Simulation summary

Bi2Mn2Ba (I4/mmm, tetragonal), selenium on the bismuth site, 1/10 substitution
functional: GGA-PBEsol
remark: not the ground state; doubtful: it relaxed to a cell whose proportions differ from the given one's by over 8%
energy of substitution: -1.4 eV

PdNa2O3 (C2/m, monoclinic), lithium on the sodium site (site 2 of 3), 1/12 substitution
functional: GGA-PBEsol
energy of substitution: -0.9 eV

GaS (R-3m), Be substituting for S, 1 in 14
functional: r2SCAN+D3(BJ)
energy of substitution: 4.6 eV

CaSnO3 (R-3), Bi substituting for Ca, 1 in 8
functional: optB88-vdW
remark: doubtful: it includes the strain energy of another functional's geometry
energy of substitution: 6.2 eV

W2Nb2Se7Te (P1, triclinic), iodine on the selenium site (site 3 of 7), 1/14 substitution
functional: optB88-vdW
remark: doubtful: it includes the strain energy of another functional's geometry
energy of substitution: 0.2 eV

CdI2-type HfTe2, sodium on the hafnium site, 1/9 substitution
functional: r²SCAN
remark: doubtful: it includes the strain energy of another functional's geometry
energy of substitution: 2.7 eV

GaMg2Ba2 (P-1, triclinic), cadmium on the gallium site, 1/6 substitution
functional: r²SCAN
energy of substitution: 0.3 eV

rocksalt ZnO (Fm-3m, cubic), ruthenium on the zinc site, 1/27 substitution
functional: SevenNet-0 (machine-learned potential)
energy of substitution: 3.2 eV